First-principles data

B7NP6 (I-4m2), [001] axis strained uniaxially by -3.6% by HSE06 → mean strain normal to the load axis 0.752 %
beta-tin, [001] axis strained uniaxially by -0.5% by r2SCAN → mean strain normal to the load axis 0.154 %
indium gallium phosphide (InGa4P5) (R3m), [0001] axis strained uniaxially by -2% by r2SCAN → mean strain normal to the load axis 0.407 %
calcium cobalt silicide (CaCo2Si2) (I4/mmm), [110] axis strained uniaxially by +1% by r2SCAN → mean strain normal to the load axis -0.218 %
Ra2AsI (R-3m), -2% uniaxial strain along [11-20] by r2SCAN → mean strain normal to the load axis 0.595 %
MnPtCu2 (I4/mmm), +3% uniaxial strain along [110] by r2SCAN → mean strain normal to the load axis -1.011 %
indium telluride (In3Te4) (R-3m), [1-100] axis strained uniaxially by +0.75% by r2SCAN+D3(BJ) → mean strain normal to the load axis -0.249 %
SrMg2N2 (P-3m1), +1.5% uniaxial strain along [1-100] by r2SCAN → mean strain normal to the load axis -0.310 %
Cu2CdGeTe4 (I-42m), +1.6% uniaxial strain along [001] by r2SCAN → mean strain normal to the load axis -0.574 %
lithium peroxide (P-62m), [1-100] axis strained uniaxially by +1% by r2SCAN → mean strain normal to the load axis -0.135 %
barium zincate (P3_121), [0001] axis strained uniaxially by -2.4% by r2SCAN → mean strain normal to the load axis 0.784 %
tantalum ruthenium germanide (TaRu3Ge2) (P4/mmm), [001] axis strained uniaxially by -1.6% by PBEsol → mean strain normal to the load axis 0.645 %
A-type yttria, [1-100] axis strained uniaxially by +0.75% by r2SCAN → mean strain normal to the load axis -0.318 %
B4P3Sb (P3m1), [1-100] axis strained uniaxially by +1% by r2SCAN → mean strain normal to the load axis -0.102 %
Ru5Ni (P-6m2), +2.4% uniaxial strain along [1-100] by r2SCAN → mean strain normal to the load axis -0.580 %
tin platinum sulfide (SnPtS4) (P-3m1), [1-100] axis strained uniaxially by +4.5% by r2SCAN+D3(BJ) → mean strain normal to the load axis -1.653 %
SrCuO6I (P312), +0.75% uniaxial strain along [1-100] by HSE06 → mean strain normal to the load axis -0.239 %
CuAu-ordered copper aluminium diselenide, [110] axis strained uniaxially by +1.6% by HSE06+D3 → mean strain normal to the load axis -0.579 %
Mg-Rh-Pd-Au compound Mg4RhPd2Au (R-3m), [0001] axis strained uniaxially by -1% by r2SCAN → mean strain normal to the load axis 0.241 %
V2AlC MAX phase (P63/mmc), +1.5% uniaxial strain along [1-100] by r2SCAN → mean strain normal to the load axis -0.310 %
magnesium germanium nitride (R3m), [0001] axis strained uniaxially by +1% by r2SCAN → mean strain normal to the load axis -0.152 %
gallium aluminum phosphide (Ga3AlP4) (R3m), [0001] axis strained uniaxially by -0.8% by PBEsol → mean strain normal to the load axis 0.160 %
BeZn3S4 (R3m), +0.8% uniaxial strain along [1-100] by r2SCAN → mean strain normal to the load axis -0.221 %
lutetium nickel borocarbide (I4/mmm), [001] axis strained uniaxially by +0.5% by r2SCAN → mean strain normal to the load axis -0.133 %
CsRbK4Te2H2 (I4/mmm), -3% uniaxial strain along [110] by r2SCAN → mean strain normal to the load axis 0.666 %
AgCNS (R3m), [1-100] axis strained uniaxially by +1.5% by r2SCAN → mean strain normal to the load axis -0.624 %
wurtzite gallium(III) nitride (P6_3mc), [1-100] axis strained uniaxially by -2.4% by r2SCAN → mean strain normal to the load axis 0.605 %
chalcopyrite-type CuPN2, [001] axis strained uniaxially by +0.8% by r2SCAN → mean strain normal to the load axis -0.299 %
Hf2ZrRh (P4/mmm), -0.8% uniaxial strain along [110] by r2SCAN → mean strain normal to the load axis 0.298 %
wurtzite zinc sulphide (P6_3mc), [11-20] axis strained uniaxially by -2.4% by r2SCAN → mean strain normal to the load axis 0.648 %
barium iridium rhodium oxide (BaIrRhO6) (P312), [0001] axis strained uniaxially by -0.5% by r2SCAN → mean strain normal to the load axis 0.076 %
RhAg4 (I4/m), -2.4% uniaxial strain along [001] by r2SCAN → mean strain normal to the load axis 1.067 %